F on O's site next to Y on Zr's site in monoclinic ZrO2 (space group P21/c) (charge -1, spin 1/2, on the O site with 3 Zr at a mean 2.09 Å, about C1 symmetry, nucleus: Zr with 7 O at 2.05 to 2.30 Å, 3.31 Å from the atom with the most spin) was studied in PBEsol on HSE06 geometries (remark: hardly checked against measurements for such a metal; much of the isotropic part may be the PAW potential's error; the isotropic part is numerically unsure by about 3 MHz; the orbital term is left out, and may be large; the isotropic part lacks core polarization), where its a_iso(⁹¹Zr) equals 9.93 MHz. F on O's site next to Y on Zr's site in HfZrO4 (space group Pc) (polar orthorhombic phase, Hf and Zr in alternate (001) planes, charge -1, spin 1/2, on the O site with 1 Hf and 2 Zr at a mean 2.11 Å, about C1 symmetry, nucleus: Zr with 7 O at 2.07 to 2.22 Å, 3.33 Å from the atom with the most spin) was studied in r2SCAN on HSE06 geometries (remark: hardly checked against measurements for such a metal; this charge is never the stable one; much of the isotropic part may be the PAW potential's error; the isotropic part is numerically unsure by about 3 MHz; the orbital term is left out, and may be large; the isotropic part lacks core polarization; in a test radical the isotropic part was over 25% off the all-electron value), where its a_iso(⁹¹Zr) equals 20.6 MHz.